Simulation summary

Compound & Symmetry & Method & Sommerfeld coefficient γ [mJ/(mol K²)] \\
\hline
LiIn & Pm-3m & PBEsol with the coupling to phonons & 2.27 \\